Computed values

r2SCAN predicts that a Ga atom (bonded to 4 O; 2.48 Å from the defect) at interstitial H (charge -1; as a hydroxyl; nearest metals Ga at 2.4 Å, Ga at 2.5 Å, Ga at 2.8 Å, In at 2.9 Å and In at 3.2 Å) in amorphous In-Ga oxide (In:Ga = 1:2) (remark: such values missed their lab check; a learned potential made the glass; metals trap two of the electrons, and in HSE06 such forms are almost never as stable as charge +1; includes a lasting rearrangement of the glass; the sign means little, as η is near 1) has a ⁷¹Ga C_Q of -14.6 MHz and a quadrupolar asymmetry parameter ηQ of 0.99.
LAK on r²SCAN geometries predicts that a Ga atom (with a share of the trapped electrons; neighbours O at 1.85, 1.90 and 1.93 Å; nearest metal Ga at 2.47 Å; 3.62 Å from the defect) at interstitial H (charge -1; as a hydroxyl; nearest metals Ga at 2.4 Å, Ga at 2.4 Å, Ga at 2.6 Å, Ga at 2.6 Å and Ga at 2.6 Å) in glassy Ga₂O₃ (remark: such values missed their lab check; a learned potential made the glass; metals trap two of the electrons; includes a lasting rearrangement of the glass) has a ⁷¹Ga C_Q of -22.4 MHz and a quadrupolar asymmetry parameter ηQ of 0.71.
LAK on r²SCAN geometries gives a Ga atom (bonded to 4 O; 2.87 Å from the defect) at an O vacancy holding one H (charge -1; as H on metal; the missing O was bonded to 3 Ga; nearest metals Ga at 1.6 Å, Ga at 1.7 Å, Ga at 2.2 Å, Ga at 3.2 Å and Ga at 3.3 Å) in amorphous GaZnO_x (Ga/Zn = 5/1) (remark: such values missed their lab check; a learned potential made the glass; metals trap two of the electrons) a ⁷¹Ga C_Q of 22.3 MHz.
LAK on r²SCAN geometries gives a Ga atom (bonded to 4 O; 3.57 Å from the defect) at an O vacancy (charge 0; the missing O was bonded to 1 In and 2 Ga; nearest metals Ga at 1.5 Å, In at 1.6 Å, Ga at 2.6 Å, Ga at 3.3 Å and In at 3.4 Å) in amorphous InGaO_x (In/Ga = 1/1) (remark: such values missed their lab check; a learned potential made the glass) a ⁷¹Ga C_Q of -20.3 MHz.
HSE06 on r²SCAN geometries gives a Ga atom (bonded to 4 O; to 5 O without the defect; 2.42 Å from the defect) at interstitial H (charge -1; as a hydroxyl; nearest metals Ga at 2.4 Å, In at 2.5 Å, In at 2.7 Å, In at 2.7 Å and In at 2.8 Å) in amorphous InGaO_x (In/Ga = 2/1) (remark: such values missed their lab check; a learned potential made the glass; metals trap two of the electrons, and in HSE06 such forms are almost never as stable as charge +1) a ⁷¹Ga C_Q of 21.8 MHz.
HSE06 on r²SCAN geometries gives a Ga atom (bonded to 5 O at 1.89 to 2.00 Å) in amorphous Ga-Zn oxide (Ga:Zn = 2:1) (defect-free, quenched sample 8) (remark: such values missed their lab check; a learned potential made the glass) a ⁷¹Ga C_Q of 16.9 MHz.
LAK on r²SCAN geometries predicts that a Ga atom (bonded to 4 O; 3.56 Å from the defect) at an O vacancy with one H 2.1 Å away (charge -1; as H on metal; the missing O was bonded to 1 In, 1 Ga and 1 Zn; the metals nearest to the vacant site are Zn at 1.5 Å, Ga at 1.6 Å, In at 2.4 Å, Ga at 3.1 Å and Zn at 3.3 Å) in a-InGaZnO (In:Ga:Zn = 1:3:2) (remark: such values missed their lab check; a learned potential made the glass; the structure isn't a minimum in HSE06; metals trap two of the electrons, and in HSE06 such forms are almost never as stable as charge +1) has a ⁷¹Ga C_Q of -8.2 MHz.
r2SCAN gives a Ga atom (bonded to 4 O at 1.81 to 1.95 Å) in a-InGaZnO (In:Ga:Zn = 2:3:1) (defect-free quenched configuration #7) (remark: such values missed their lab check; a learned potential made the glass) a ⁷¹Ga C_Q of -26.3 MHz and a quadrupolar asymmetry parameter ηQ of 0.57.
r2SCAN predicts that a Ga atom (bonded to 4 O at 1.80 to 1.88 Å) in a-InGaZnO (In:Ga:Zn = 1:4:1) (defect-free quenched configuration #3) (remark: such values missed their lab check; a learned potential made the glass) has a ⁷¹Ga C_Q of -12.8 MHz and a quadrupolar asymmetry parameter ηQ of 0.72.
HSE06 on r²SCAN geometries predicts that a Ga atom (bonded to 5 O; 3.88 Å from the defect) (the lower in coupling of 2 such) at an O vacancy (charge 0; the missing O was bonded to 3 Ga; nearest metals Ga at 1.4 Å, Ga at 1.6 Å, Ga at 2.8 Å, Ga at 3.2 Å and Ga at 3.4 Å) in amorphous In-Ga oxide (In:Ga = 1:5) (remark: such values missed their lab check; a learned potential made the glass) has a ⁷¹Ga C_Q of 7.0 MHz.
LAK on r²SCAN geometries gives a Ga atom (bonded to 4 O; 3.85 Å from the defect) at an O vacancy holding one H (charge -1; as H on metal; the missing O was bonded to 1 Ga and 3 Zn; nearest metals Zn at 1.6 Å, Zn at 2.2 Å, Zn at 2.2 Å, Ga at 2.3 Å and Zn at 3.3 Å) in amorphous GaZnO_x (Ga/Zn = 1/5) (remark: such values missed their lab check; a learned potential made the glass; it may ionize in a larger cell; metals trap two of the electrons, and in HSE06 such forms are almost never as stable as charge +1) a ⁷¹Ga C_Q of -7.9 MHz.
LAK on r²SCAN geometries gives a Ga atom (bonded to 4 O; 3.55 Å from the defect) at an O vacancy (charge +2; the missing O was bonded to 2 Ga and 1 Zn; nearest metals Zn at 2.0 Å, Ga at 2.2 Å, Ga at 2.9 Å, Zn at 3.3 Å and Ga at 3.5 Å) in amorphous GaZnO_x (Ga/Zn = 1/1) (remark: such values missed their lab check; a learned potential made the glass) a ⁷¹Ga C_Q of -17.6 MHz.
HSE06 on r²SCAN geometries gives a Ga atom (with a share of the trapped electrons; neighbours O at 1.89, 1.90 and 1.95 Å; nearest metal Zn at 2.34 Å; 1.94 Å from the defect) at an O vacancy (charge 0; the missing O was bonded to 2 Ga and 1 Zn; nearest metals Zn at 1.5 Å, Ga at 1.9 Å, Ga at 2.4 Å, Ga at 2.9 Å and Zn at 3.2 Å) in amorphous Ga-Zn oxide (Ga:Zn = 1:2) (remark: such values missed their lab check; a learned potential made the glass; includes a lasting rearrangement of the glass) a ⁷¹Ga C_Q of -30.9 MHz and a quadrupolar asymmetry parameter ηQ of 0.14.
LAK on r²SCAN geometries gives a Ga atom (bonded to 4 O; 3.44 Å from the defect) at an O vacancy holding one H (charge -1; as H on metal; the missing O was bonded to 1 In and 2 Ga; nearest metals Ga at 1.7 Å, Ga at 2.1 Å, Ga at 2.5 Å, In at 3.2 Å and In at 3.4 Å) in a-InGaZnO (In:Ga:Zn = 1:2:1) (remark: such values missed their lab check; a learned potential made the glass; metals trap two of the electrons, and in HSE06 such forms are almost never as stable as charge +1; includes a lasting rearrangement of the glass) a ⁷¹Ga C_Q of -16.8 MHz.
r2SCAN gives a Ga atom (bonded to 4 O; 3.95 Å from the defect) at an O vacancy holding one H (charge -1; as H on metal; the missing O was bonded to 1 In and 3 Zn; nearest metals Zn at 2.0 Å, Zn at 2.2 Å, In at 2.2 Å, Zn at 2.4 Å and Zn at 3.2 Å) in amorphous In-Ga-Zn oxide (In:Ga:Zn = 2:1:3) (remark: such values missed their lab check; a learned potential made the glass; it may ionize in a larger cell; metals trap two of the electrons, and in HSE06 such forms are almost never as stable as charge +1) a ⁷¹Ga C_Q of 15.7 MHz and a quadrupolar asymmetry parameter ηQ of 0.28.
r2SCAN gives a Ga atom (bonded to 4 O at 1.80 to 1.89 Å) in amorphous In-Ga oxide (In:Ga = 3:1) (defect-free, quenched sample 5) (remark: such values missed their lab check; a learned potential made the glass) a ⁷¹Ga C_Q of 21.5 MHz and a quadrupolar asymmetry parameter ηQ of 0.78.